DFT results

Formula, System, Theory, Remark, Result
"Al-doped ferroelectric HfO2 (Pca21, 12.5% cation substitution, 3.12% of O sites vacant for charge compensation) with dopants filling adjacent (001) cation planes one after another", "stress-free, Hf28Al4O62 cell, single domain, axis 1 the long one and 3 along the polarization as counted from fluorite", r2SCAN+rVV10, not checked against measurements, elastic tensor component C44 68 GPa; elastic tensor component C55 46 GPa; elastic tensor component C66 103 GPa
vapor-phase oxidative addition (OA) step Mo(CO)5 + CH3CH2I → Mo(C2H5)I(CO)5, -, transition-state theory with Eckart tunneling on PBE0-D3(BJ)//ωB97X-D3(BJ), the same calculation in ωB97M-V missed its lab check on rates; may be far slower at low pressure; backside and radical paths weren't searched, "log10 k at 100 °C (high-pressure limit, k in cm³ molecule⁻¹ s⁻¹) -23.1; log10 k at 200 °C (high-pressure limit, k in cm³ molecule⁻¹ s⁻¹) -21.4; log10 k at 300 °C (high-pressure limit, k in cm³ molecule⁻¹ s⁻¹) -20.2; log10 k at 400 °C (high-pressure limit, k in cm³ molecule⁻¹ s⁻¹) -19.4"
hydroxylated (-111) surface of monoclinic ZrO2 with 4.5 bridging OH groups per nm², "C atom (in CH3S; bonded to 3 H and S) of reacted MeSH (split into CH3S (on Zr) and H (on O)), coverage 0.75 per nm²", r2SCAN+rVV10, other products may be lower, r(C-H) 1.09 Å; r(C-S) 1.82 Å; perpendicular height above the outermost heavy atom of the adsorbate-free substrate 2.1 Å
"H-transfer step from adsorbed AlH3 to the Ru(0001) surface, AlH3* → AlH2* + H*", -, r2SCAN+rVV10//rev-vdW-DF2, this method puts whole depositions too far uphill, ΔE_r (each adsorbed species calculated separately) -0.01 eV
ferroelectric orthorhombic hafnium(IV) oxide, "Al(Hf) center, charge +1, spin 1, about C1 symmetry, nucleus: O with 3 Hf at 2.04 to 2.12 Å, 2.65 Å from the atom with the most spin", PBEsol on HSE06 geometries, "a lower, rearranged state exists; the electron may be partly the host's own", isotropic hyperfine parameter a for ¹⁷O -1.61 MHz; ¹⁷O dipolar hyperfine coupling T (A∥ = a_iso + 2T) -5.75 MHz; nuclear quadrupole coupling constant of ¹⁷O 0.78 MHz; spin-up minus spin-down electron count in the atom's Voronoi cell 0.070 electrons
Al2O3 on Al0.25Ga0.75N(0001), O atom (bonded to 4 Al at 1.78 to 2.15 Å; 2.4 Å from the defect's centre; 4.9 Å into the amorphous Al2O3 from the interface at the Ga face (0001) of Al0.25Ga0.75N) at an O vacancy (charge 0; 3.9 Å into the amorphous Al2O3 from the interface at the N face (000-1) of Al0.25Ga0.75N) in a stack, HSE06, one small model of the interface; the glass has partly ordered, IAO-derived net atomic charge q(O) in the ground state -0.87 e
wurtzite Al0.67Sc0.33N with La on 8.33% of the cation sites, "(0001) film at -1% biaxial strain, one quasi-random Al28Sc16La4N48 cell", r²SCAN, not checked against measurements, a-axis lattice constant 3.300 Å; c lattice parameter 5.170 Å
hcp Ru(0001) / Pnma Rh2Si(010) junction, "listed from the bottom up, matched at 12:2 surface cells, strained by up to 2.4%, each crystal's close-packed rows turned from the last one's by 3°", r²SCAN, an idealized interface, areal Bader charge density of the bottom Ru 0.1 e/nm²; net charge per unit area of the upper Rh2Si from Bader analysis -0.1 e/nm²